Computed values

At the DFT (r2SCAN) level, a (332)-oriented surface of Zr₄AlGe (I422) shows a surface energy of 1.9 J/m².
At the DFT (r2SCAN) level, the (20-25) surface of ErNi3Al9 (R32) (no spin) shows a surface energy of 1.9 J/m².
According to DFT (r2SCAN), a (121)-oriented surface of V₅GaC₂ (Immm) has a surface energy of 2.7 J/m².
At the DFT (r2SCAN) level, a (104)-oriented surface of YCu₂Ge₂ (I4/mmm) shows a surface energy of 1.2 J/m².
According to DFT (r2SCAN), a (101̄2)-oriented surface of YSc₂N₃ (P3̄m1) has a surface energy of 1.2 J/m².
At the DFT (r2SCAN) level, the (310) surface of Sc3GaC (Pm-3m) shows a surface energy of 1.9 J/m².
At the DFT (r2SCAN) level, the (11-21) surface of CaZn4Se5 (P3m1) shows a surface energy of 0.3 J/m².
According to DFT (r2SCAN), the (211) surface of BaAs8 (P-1) (remark: perhaps lowered by a distortion) has a surface energy of 0.4 J/m².
At the DFT (r2SCAN) level, the (110) surface of Rh2UO6 (P42/mnm) shows a surface energy of 1.3 J/m².
According to r²SCAN+rVV10, a (101̄7)-oriented surface of ilmenite-type calcium metastannate has a surface energy of 1.3 J/m².
According to DFT (r2SCAN), the (001) surface of MgMnTiS4 (Imma) has a surface energy of 0.5 J/m².
According to DFT (r2SCAN), a (001)-oriented surface of anduoite (ruthenium diarsenide) has a surface energy of 1.6 J/m².
At the r²SCAN+D4 level, a (101̄3)-oriented surface of GeSiTe₃ (P3̄1m) shows a surface energy of 0.2 J/m².
At the DFT (r2SCAN) level, the (112) surface of Sr2CaWO6 (I4/m) shows a surface energy of 1.2 J/m².
At the DFT (r2SCAN) level, a (101̄2)-oriented surface of niobium indium carbide MAX phase shows a surface energy of 2.1 J/m².
According to DFT (r2SCAN), a (111)-oriented surface of Sc₄Pt₃Al₁₆ (P4/mmm) has a surface energy of 1.4 J/m².
According to r²SCAN+rVV10, the (320) surface of CdInSbTe (Pca21) has a surface energy of 0.4 J/m².
According to r²SCAN+U, a (211)-oriented surface of sodalite-type C4A3 (remark: may be polar) has a surface energy of 1.8 J/m².
According to DFT (r2SCAN), a (001)-oriented surface of CuAuS (Cmme) has a surface energy of 0.3 J/m².
According to DFT (r2SCAN), the (10-10) surface of Hf5BSb3 (P63/mcm) has a surface energy of 1.1 J/m².
According to r²SCAN+U, a (110)-oriented surface of Cu₂CdO₄ (I4₁/a) (remark: may be polar) has a surface energy of 1.5 J/m².
At the DFT (r2SCAN) level, the (021) surface of Sc2V3O8 (C2) (remark: may be polar) shows a surface energy of 1.0 J/m².
According to r²SCAN+rVV10, a (0001)-oriented surface of RbCd₄As₃ (R3̄m) has a surface energy of 0.5 J/m².
According to r²SCAN+rVV10, a (130)-oriented surface of K₂SnTe₂ (Cmc2₁) (remark: perhaps lowered by a distortion) has a surface energy of 0.3 J/m².
According to DFT (r2SCAN), the (111) surface of PtAg7 (Fm-3m) has a surface energy of 1.0 J/m².
At the DFT (r2SCAN) level, a (101̄7)-oriented surface of Ag₆Au₇ (R3̄m) shows a surface energy of 0.8 J/m².
According to r²SCAN+rVV10, a (101)-oriented surface of Cu₂MgIn₂S₅ (C222₁) has a surface energy of 0.7 J/m².
According to r²SCAN+U, a (111)-oriented surface of CaLaCrTiO₆ (Pc) has a surface energy of 1.4 J/m².
According to r²SCAN+rVV10, a (331)-oriented surface of ordered Cd₀.₇₅Zn₀.₂₅S (P4̄3m) has a surface energy of 0.7 J/m².
At the DFT (r2SCAN) level, a (111)-oriented surface of fcc yttrium shows a surface energy of 1.0 J/m².
According to DFT (r2SCAN), a (131)-oriented surface of ZrSi₂ (zirconium disilicide) (Cmcm) has a surface energy of 1.6 J/m².
At the DFT (r2SCAN) level, a (041)-oriented surface of Sc₂AlB₆ (Pbam) shows a surface energy of 2.3 J/m².